Calculated properties

r2SCAN run on MgZn4O5 in Imm2, +1.2% uniaxial strain along [010] (remark: doubtful) finished: hole mass (harmonic mean over directions) = 0.721 m_e
GLLB-SC run on Zr2TiGeO8 in Cm (remark: doubtful) finished: hole mass (harmonic mean over directions) = 8.221 m_e